compound	symmetry	method	remark	result
BaGa2SiS6	P1, triclinic	HSE06	-	phonon thermal conductivity along a at 300 K from the BTE with HSE06 force constants 0.76 W m-1 K-1; HSE06 phonon thermal conductivity in the b direction at 300 K from Boltzmann transport theory 0.84 W m-1 K-1; HSE06 lattice thermal conductivity κ_lat in the c direction at 300 K from the phonon Boltzmann equation 0.79 W m-1 K-1; mean free path above which phonons carry half of the heat at 300 K (Boltzmann transport, HSE06) 13.0 nm; isotopically pure mean κL at 300 K (HSE06, BTE) 0.82 W m-1 K-1; 4ph share of the total scattering rate of heat-carrying phonons at 300 K (HSE06 phonon BTE) 14.0 %
ZrCoGe2	Cmcm, orthorhombic	r2SCAN+rVV10	-	magnetic moment 0.00 μ_B/atom
LaGd2CuO6	P-1, triclinic	HSE06, on the structure from r2SCAN+U	-	clamped-ion dielectric permittivity ε(∞) 4.75
Dy2ZrS5	Pnma, orthorhombic	r²SCAN	-	lattice thermal conductivity κa at 300 K from r2SCAN BTE calculations 2.26 W m-1 K-1; r2SCAN lattice thermal conductivity κL in the b direction at 300 K from the phonon Boltzmann equation 3.21 W m-1 K-1; κL,c(300 K) from DFT (r2SCAN) + phonon BTE 2.91 W m-1 K-1; phonon MFP at 50% of cumulative κL at 300 K from the Boltzmann transport equation with r2SCAN 44.3 nm; Tr(κL)/3 of the isotopically pure material at 300 K (BTE, r2SCAN functional) 2.81 W m-1 K-1; τ_4ph⁻¹/τ_tot⁻¹ for heat-carrying modes (r2SCAN-BTE, T = 300 K) 3.4 %
LuMoO4	C2/c, monoclinic	Boltzmann equation in r2SCAN	without scattering by spins	ratio of maximum to minimum directional lattice thermal conductivity at 300 K from the Boltzmann transport equation with the r2SCAN functional 1.27; lowest principal lattice thermal conductivity at 300 K from the phonon Boltzmann equation with r2SCAN force constants 4.50 W m-1 K-1; average lattice thermal conductivity at 300 K (r2SCAN) 5.17 W m-1 K-1
Ba3InRu2O9	P63/mmc, hexagonal	r2SCAN+DMFT at 600 K, paramagnetic, with an assumed rate for phonons	sensitive to the assumed scattering	thermoelectric power calculated within DMFT at 600 K -83.1 μV/K
TiHg	P4/mmm, tetragonal	r2SCAN, for the best-conducting or the mean polarisation	above a zero of ε1 at 1.21 eV that is too damped to count	lowest plasmon energy for the electric field along the most conductive direction or averaged over directions 12.78 eV
CaNi4In6	I-42m, tetragonal	r2SCAN with the coupling to phonons	-	Sommerfeld coefficient γ (r2SCAN, SOC-corrected where applicable) 16.31 mJ/(mol K²)